Computed values

Crystal, Space group, Functional, Volume [Å³ per atom]
GaRh2Sr2, "C2/c, monoclinic", DFT-r2SCAN, 22.9